DFT results

r2SCAN+rVV10 predicts that Cl6 Na3 Tm1 in No. 148 has a volume of 25.4 Å³ per atom.

r²SCAN predicts that the 237Np Mössbauer spectrum of RbNpO2(CO3) in Pmn21 has an isomer shift against NpAl2 (Np) of -18 mm/s.

r²SCAN gives ordered LaZn2Ge1.5Si0.5 in No. 115 a mean Bader basin volume (La) of 22.6 Å³, a mean Bader basin volume (Zn) of 15.5 Å³, a mean Bader basin volume (Ge) of 22.7 Å³ and a mean Bader basin volume (Si) of 20.6 Å³.

r2SCAN shifted to the HSE06 gap predicts that Ba1 Ge7 O24 Tm6 in No. 11 (remark: 4f levels left out) has an onset of direct absorption at 1 per μm of 5.74 eV, a computed onset above band gap of 0.13 eV, an onset of direct absorption at 10 per μm of 6.73 eV, a direct absorption at 589 nm of 0.00 per μm and an efficiency of an ideal solar cell 0.5 μm thick by direct absorption of 0.0 %.

r²SCAN predicts that O24 Re4 Sr11 in No. 88 has a volume of 14.1 Å³ per atom.

HSE06 predicts that Sn2P5O15 in Pc has a computed band gap of 1.78 eV.

r2SCAN+rVV10 predicts that Na2 Pu1 Sc1 Se4 in No. 10 has an electron mass (along b) of 6.3 m_e and an electron mass (at 2° from a) of 26 m_e.

r2SCAN+rVV10 gives C11H10BF2IN2 in No. 2 a formation energy of -0.35 eV per atom.

r2SCAN+U predicts that Li4 Mn3 Ni1 O16 P4 in No. 6 has a nearest neighbours (P–O) of 1.52 Å, a nearest neighbours (Ni–O) of 2.05 Å, a nearest neighbours (Li–O) of 2.07 Å and a nearest neighbours (Mn–O) of 2.12 Å.

r2SCAN+rVV10 predicts that C17H15N7O in No. 2 has an energy above hull of 245 meV/atom, a cohesive energy of 5.07 eV/atom and a density of 1.49 g/cm³.

r²SCAN predicts that Au1 Fe2 Pt1 in No. 123 has a field gradient Vzz (Fe) of 5.30 ×10²¹ V/m² and a field gradient's asymmetry (Fe) of 0.00.

r²SCAN gives Hg4 S6 Si1 in No. 9 an elastic constant (C11) of 63.8 GPa, an elastic constant (C12) of 30.4 GPa, an elastic constant (C13) of 25.9 GPa, an elastic constant (C22) of 65.1 GPa, an elastic constant (C23) of 28.5 GPa and an elastic constant (C33) of 66.4 GPa.